First-principles data

Within hybrid DFT (HSE06), interstitial Mg (Mg<sub>i</sub>) in CaAl2Si2-type BaMg<sub>2</sub>As<sub>2</sub> (remark: further charges may be stable) is found to have an E(2+/+) - E<sub>VBM</sub> of 1.57 eV, an E<sub>CBM</sub> - E(2+/+) of 0.10 eV, an E(+/0) - E<sub>VBM</sub> of 1.64 eV and an E<sub>CBM</sub> - E(+/0) of 0.03 eV.

Nb<sub>2</sub>C [P-3m1] was studied in DFT (r2SCAN), where its formation energy equals -0.58 eV/atom. Measurements on Nb2C (phase not stated) find a formation enthalpy of -185.8 kJ/mol (298 K).

Within r2SCAN with HSE06 band edges, a missing Pb atom (VPb) in laurionite-type Pb(OH)I (in equilibrium with the phases into which the crystal would decompose) is found to have a defect formation energy ΔH<sub>D</sub>,q (q = +2, E<sub>F</sub> = E<sub>V</sub>) of 2.14 eV, a defect formation energy ΔH<sub>D</sub>,q (q = -1, E<sub>F</sub> = E<sub>V</sub>) of 3.86 eV and a defect formation energy ΔH<sub>D</sub>,q (q = -2, E<sub>F</sub> = E<sub>V</sub>) of 4.69 eV.

Sn_Ba in BaF6Sn [R-3, No. 148] was studied in r2SCAN with HSE06 band edges (remark: further charges may be stable), where its ZPL (e⁻ capture at q = +2) equals 4.87 eV, its reorganization energy for electron capture by the q = +2 defect equals 2.54 eV, its avg. phonon energy (e⁻ capture at q = +2) equals 43 meV, its Huang–Rhys factor S (lower bound, electron capture, q = +2) equals 59.6, its classical NMP barrier (e⁻ capture, initial charge state +2) equals 0.54 eV and its peak emission energy E<sub>em</sub> for electron capture at charge +2 (if radiative) equals 2.33 eV.

Within hybrid DFT (HSE06), a missing S atom (VS) in ScInS<sub>2</sub> [R-3m] is found to have an E(2+/0) - E<sub>VBM</sub> of 0.61 eV and an E<sub>CBM</sub> - E(2+/0) of 0.23 eV.

The (100) facet of HfIn [P4/mmm] (outermost layer a half-occupied layer of In, subsurface Hf) was studied in DFT (r2SCAN), where its surface energy σ equals 1.54 J/m^2.

Interstitial Al (Al<sub>i</sub>) in Al<sub>2</sub>Se<sub>3</sub> [Cc] was studied in r2SCAN+rVV10 with HSE06 band edges, where its ZPL (e⁻ capture at q = +3) equals 1.49 eV, its reorganization energy for electron capture by the q = +3 defect equals 0.48 eV, its avg. phonon energy (e⁻ capture at q = +3) equals 17 meV, its Huang–Rhys factor S (lower bound, electron capture, q = +3) equals 28.2, its classical NMP barrier (e⁻ capture, initial charge state +3) equals 0.53 eV and its peak emission energy E<sub>em</sub> for electron capture at charge +3 (if radiative) equals 1.01 eV.

Within DFT (r2SCAN), the S–Zn exchange defect in ZnS [P3m1] (charge: 0) (remark: ends as another defect, in which an exchanged atom lies far from the site that it was given) is found to have an energy cost of swapping two nearby atoms of 7.41 eV.

The (001) surface of Y(SeO3)F [P21/m] (ending in O over Se, from the bulk band edges) was studied in DFT (r2SCAN), where its ionization energy equals 6.93 eV.

O on the F site (OF) in Ba<sub>2</sub>ZnF<sub>6</sub> [I4/mmm] (site 4c at 0 0.5 0) was studied in r2SCAN with HSE06 band edges, where its number of unpaired electrons in the +1 charge state equals 0.00, its number of unpaired electrons in the 0 charge state equals 1 and its number of unpaired electrons in the -1 charge state equals 0.00.

N on the O site (NO) in BaAl(BO<sub>3</sub>)F<sub>2</sub> [P-62c] was studied in r2SCAN with HSE06 band edges, where its ZPL (e⁻ capture at q = 0) equals 4.82 eV, its reorganization energy for electron capture by the q = 0 defect equals 1.52 eV, its avg. phonon energy (e⁻ capture at q = 0) equals 87 meV, its Huang–Rhys factor S (lower bound, electron capture, q = 0) equals 17.6, its classical NMP barrier (e⁻ capture, initial charge state 0) equals 1.78 eV and its peak emission energy E<sub>em</sub> for electron capture at charge 0 (if radiative) equals 3.30 eV.

Within r2SCAN+rVV10, EuV<sub>2</sub>O<sub>2</sub>F<sub>8</sub> [P-1] is found to have an exfoliation energy of 17.3 meV Å⁻², an energy per atom required to isolate a layer from the bulk of 34 meV/atom, a density of states D(E<sub>F</sub>) of the free-standing layer of 0.71 per eV per atom and a monolayer work function of 6.67 eV.

Within r2SCAN with HSE06 band edges, Cd vacancy in CdZn4O5 [I-4m2] (remark: further charges may be stable) is found to have a number of unpaired electrons in the +2 charge state of 0.00, a number of unpaired electrons in the 0 charge state of 0.00, a number of unpaired electrons in the -1 charge state of 1 and a number of unpaired electrons in the -2 charge state of 0.00.

Mg on the Si site complexed with interstitial F (Mg<sub>Si</sub>–F<sub>i</sub>) in α-quartz SiO<sub>2</sub> was studied in hybrid DFT (HSE06) (remark: Mg_Si–F_i(0) can rearrange into a lower defect; Mg_Si–F_i can rearrange into a lower defect; the host may rearrange around Mg_Si(0); F_i can rearrange into a lower defect), where its binding energy E<sub>b</sub> ((Mg<sub>Si</sub>-F<sub>i</sub>)<sup>×</sup> formed from Mg<sub>Si</sub><sup>×</sup> + F<sub>i</sub><sup>×</sup>, energy released on pairing) equals 1.47 eV.

The (001) facet of Sr<sub>2</sub>RhN [P4/mmm] (outermost layer Sr<sub>2</sub>N, subsurface Rh) was studied in r2SCAN+rVV10, where its WF equals 2.67 eV.

The (10-1) facet of Ca<sub>2</sub>ZrTiGe<sub>2</sub>O<sub>10</sub> [P-1] (outermost layer O, subsurface Ti, from the bulk band edges) was studied in hybrid DFT (HSE06), where its electron affinity (EA) equals 2.95 eV.

Sc<sub>4</sub>C<sub>5</sub> [Pbam] was studied in DFT (r2SCAN), where its nearest-neighbour spacing d(C–C) equals 1.33 angstrom and its nearest-neighbour Sc–C distance equals 2.21 angstrom.

Within r2SCAN with HSE06 band edges, an Ag antisite on the Mg site (AgMg) in AgMgAsO<sub>4</sub> [I-4] (remark: further charges may be stable) is found to have an E(0/-) - E<sub>VBM</sub> of 2.25 eV and an E<sub>CBM</sub> - E(0/-) of 1.27 eV.

Mn on the Hf site (MnHf) in HfGe<sub>2</sub>O<sub>6</sub> [C2/c] was studied in r2SCAN with HSE06 band edges (remark: further charges may be stable), where its E(0/-) - E<sub>VBM</sub> equals 2.99 eV, its E<sub>CBM</sub> - E(0/-) equals 2.97 eV, its E(-/2-) - E<sub>VBM</sub> equals 4.33 eV and its E<sub>CBM</sub> - E(-/2-) equals 1.64 eV.

Within DFT (r2SCAN), the (111) facet of HfZrO<sub>4</sub> [P-1] (outermost layer O, subsurface O and O, from the bulk band edges) is found to have an electron affinity (EA) of 2.87 eV.

Within DFT (r2SCAN), Ca-vacancy-assisted migration of Ca-site Cd in fluorite-type CaF<sub>2</sub> (q=-2) is found to have an E<sub>mig</sub> for 3D diffusion of 2.11 eV and an energy of the highest-lying transition state in which the impurity atom moves of 1.85 eV.

Within DFT (r2SCAN), the (0001) surface of Cu3VTeS3 [R3m] (ending in V over Te, from the bulk band edges) is found to have an electron affinity (EA) of 3.32 eV.

The (103) surface of Sr10Bi4O3 [I4/mmm] (ending in Sr over SrO and, on the other side, ending in SrO over Sr) was studied in r2SCAN+rVV10, where its surface energy γ̄ (mean of top and bottom surfaces) equals 0.53 J/m^2 and its mean tensile surface stress τ (in-plane average) equals 0.8 N/m.

Interstitial C (C<sub>i</sub>) in C [Fd-3m] was studied in hybrid DFT (HSE06), where its E(+/0) - E<sub>VBM</sub> equals 1.10 eV, its E<sub>CBM</sub> - E(+/0) equals 4.21 eV, its E(0/-) - E<sub>VBM</sub> equals 4.23 eV, its E<sub>CBM</sub> - E(0/-) equals 1.08 eV, its E(-/2-) - E<sub>VBM</sub> equals 5.27 eV and its E<sub>CBM</sub> - E(-/2-) equals 0.03 eV.